DFT results

At the PET-OMat-S (machine-learned potential) level, BaCaPb (space group Pnma) (at 2 GPa) shows a volume per atom of 37 Å³/atom.
At the DFT-HSE06 level, triclinic AlGa$_4$NP$_4$ (space group P1) shows a theoretical lowest direct bandgap of 2.561 eV.
At the DFT-PBEsol level, gamma-MoC (space group P-6m2) shows a volume per atom of 10 Å³/atom.
According to r2SCAN-L, tetragonal V$_5$CoSi$_2$ (space group P$\bar{4}$m2) has a density of states N(E) averaged over approximately E$_F$ ± 0.2 eV of 0.781 states/eV per atom.
At the DFT (LDA) level, IrRhNi4Al6 (space group I4mm) (remark: doubtful: it includes the strain energy of another functional's geometry) shows an E$_f$ of -0.8 eV atom⁻¹.
At the DFT-HSE06 level, Ca3CuN2O (space group P4/mmm) shows a bulk modulus B of 96 GPa.
According to GAM, cubic ZrFeCo$_4$ (space group F$\bar{4}$3m) (-3.6% (001) biaxial strain, out-of-plane dimension fixed) has a net magnetic moment μ of 1.3 μB/atom.
According to HISS, Hf6NiBi2 (space group P-62m) has a volume per atom of 21 Å³/atom.
At the DFT-r2SCAN level, orthorhombic In$_7$Ge$_5$ (space group Pmm2) shows an E$_f$ of 0.2 eV atom⁻¹.
At the DFT-PBEsol level, Mg2Cd4Se5S (space group P1) shows an E$_f$ of -0.8 eV atom⁻¹.
According to WC, tetragonal FeAlSn (space group I4mm) has a volume per atom of 15 Å³/atom.
At the HSE06+D3 level, B2ClBr5 (space group Pm) (at 1 GPa) shows a volume per atom of 29 Å³/atom.